monoclinic hafnium oxide, W_i
functional: DFT-r2SCAN
remark: this charge state isn't settled
Bader charge of the W atom (defect charge +4): 2.32 e

ferroelectric LiTaO3 (space group R3c), interstitial W
functional: DFT-r2SCAN
remark: the guest may have taken a host atom's site
Bader charge of the W atom (defect charge +6): 3.17 e
Bader charge of the W atom (defect charge +5): 2.83 e
Bader charge of the W atom (defect charge +4): 2.47 e
Bader charge of the W atom (defect charge +3): 2.11 e
Bader charge of the W atom (defect charge +2): 1.88 e